Calculations on ordered Cs$_{0.75}$Rb$_{0.125}$Na$_{0.125}$Pb (Pa$\bar{3}$) with r2SCAN+rVV10 yield a modulus of elasticity in shear of 5 GPa and an elastic modulus (E) of 12 GPa.
With r²SCAN, we obtain for TiTaRe$_{2}$ (Fm$\bar{3}$m) a formation energy per atom of -0.51 eV atom⁻¹.
Calculations on K2AsP (P212121) (temperature: 600, bands: hse06, carriers: electrons, doping: 19) with AMSET without the carriers' screening of phonons (r2SCAN's bands fitted to HSE06's, with spin-orbit coupling) yield an n-type Seebeck coefficient S (10¹⁹ cm⁻³, 600 K, AMSET) of -355 μV K⁻¹, a (S²σ)_max (n-type, T = 600 K, AMSET) of 3.5 μW/(cm K²), an n-type PF_max at 600 K (AMSET, best axis) of 8.7 μW/(cm K²), an AMSET peak σS² along the most favourable axis divided by σS² along the least favourable axis at equal n-type doping and 600 K of 24.5 and a peak n-type ZT at 600 K with an assumed lattice thermal conductivity of 0.18.
Calculations on spinel MgRh2O4 (Fd-3m) (temperature: 300) with Boltzmann equation in PBEsol yield an average lattice thermal conductivity at 300 K from the Boltzmann transport equation (PBEsol) of 45.56 W/(m K), a phonon thermal conductivity κ$_{ph}$ in the direction where it is lowest, from the Boltzmann equation with the PBEsol functional at 300 K of 45.56 W/(m K), a ratio of highest to lowest directional lattice thermal conductivity at 300 K from the Boltzmann transport equation with PBEsol of 1.00, a PBEsol-BTE average phonon linewidth normalized by frequency at 300 K of 0.55 % and a relative contribution of phonon coherences to the lattice thermal conductivity at 300 K (BTE, PBEsol) of 0.85 %.
Calculations on AgZnAl$_{4}$ (P6$_{3}$/mmc) with r2SCAN, from the optical spectrum yield a free-carrier plasma energy of 8.30 eV.
With r²SCAN, we obtain for RbPbAt$_{3}$ (R3c) an electronic contribution to the dielectric constant from r2SCAN of 5.89.
Calculations on Ge2SiTe3 (P3m1) with r2SCAN+rVV10 yield a computed bandgap energy of 0.28 eV.
Calculations on the (110) TlNi$_{4}$O$_{8}$ surface (I4/m) with r²SCAN (remark: perhaps lowered by a distortion) yield a surface energy γ of 0.70 J m-2.
Calculations on changchengite (BiIrS) (temperature: 600, bands: hse06, carriers: holes, doping: 19) with AMSET without the carriers' screening of phonons (r2SCAN's bands fitted to HSE06's, with spin-orbit coupling) yield an AMSET-calculated hole mobility μ$_{h}$ at 600 K of 87 cm² V⁻¹ s⁻¹, a hole drift mobility along the second-best axis at T = 600 K from AMSET of 87 cm² V⁻¹ s⁻¹, a fraction of hole scattering due to polar phonons in the pure crystal at 600 K of 93 %, a hole POP scattering rate at 600 K (undoped crystal) of 41.4 per ps, an AMSET-calculated mobility at 600 K for a hole concentration of 10¹⁹ cm⁻³ of 76 cm² V⁻¹ s⁻¹ and an AMSET electrical conductivity at 600 K for a hole concentration of 10¹⁹ cm⁻³ of 121 S/cm.
Calculations on Co4Ni4Pt (I4/mmm) with r²SCAN yield a maximum local magnetic moment of 2.02 μ_B, a magnetization of 1.24 T, a spin polarization ratio at the Fermi energy (absolute value) of 66 % and a FM stabilisation energy against the most favourable competing order of 80 meV per magnetic atom.
With r2SCAN+rVV10, we obtain for the (100) surface of Sr2CaPbSe4 (P4/mmm) a surface energy γ of 0.46 J m-2.
Calculations on ScV$_{4}$C$_{4}$H (I4/m) with r²SCAN yield a volume per atom of 9.5 Å³/atom.
With r²SCAN, we obtain for the (100) surface of Pb2ZrTiO6 (I4mm) a surface energy γ of 0.99 J m-2.
Calculations on YZr$_{6}$NbN$_{8}$ (Fm$\bar{3}$m) with PBEsol yield a formation energy per atom of -1.84 eV atom⁻¹.
Calculations on the (201) surface of Li6BeO4 (P42/nmc) with r²SCAN yield a VBM depth below vacuum of 4.15 eV.
Calculations on Lu$_{2}$CrSbO$_{7}$ (Imma) with r2SCAN+U yield a computed bandgap energy of 2.20 eV.